Crystal, Symmetry, Case, Method, Result
TlBiSe2, R-3m, -, DFT (r2SCAN), high-frequency dielectric constant 16.63
tetragonal SrCu2O2 (strontium copper oxide), I41/amd, temperature: 300, "Boltzmann equation in PET-MAD, on a structure that the potential relaxed and DFT didn't", "MLIP-BTE ⟨κ_lat⟩ at room temperature 2.29 W m-1 K-1; BTE-calculated κ_latt in the direction of easiest heat flow at room temperature (ML interatomic potential) 2.31 W m-1 K-1; lowest principal lattice thermal conductivity (LTC) at room temperature from a phonon BTE calculation with a machine learning potential (MLP) 2.28 W m-1 K-1; max-to-min anisotropy ratio of the phonon thermal conductivity at room temperature from BTE calculations with a machine-learned force field 1.01; average lattice thermal conductivity without isotope scattering at room temperature from the Boltzmann transport equation with a machine-learned interatomic potential 2.30 W m-1 K-1; phonon ⟨Γ/ω⟩ at room temperature (MLIP, BTE) 6.2 %"